First-principles data

Compound	Space group	System	Theory	Substitution energy [eV]
Mg$_5$In	No. 12	Al$_{Mg}$ (site 3 of 3), 1/45 substitution	r²SCAN	0.21
Ruddlesden–Popper Sr$_3$Ti$_2$O$_7$	-	Ir$_{Sr}$ (9-fold site), 1/12 substitution	GGA-PBEsol	8.49